First-principles data

amorphous InGaZnO4 (cooled at 270 K/ps), Ga atom (bonded to 4 O; to 5 O without the defect; 2.23 Å from the defect) at an O vacancy holding two H (charge 0; as two H on metals; the missing O was bonded to 2 Ga and 1 Zn; nearest metals Zn at 1.8 Å, Ga at 2.0 Å, Ga at 2.2 Å, In at 3.6 Å and Zn at 3.7 Å) by r2SCAN (remark: not checked against measurements; a learned potential made the glass; includes a lasting rearrangement of the glass; with the core hole its sign may differ) → Ga 1s binding energy shift without final-state effects, relative to the Ga average in the defect-free film 0.19 eV, change in the atom's initial-state Ga 1s binding energy on introducing the defect 0.41 eV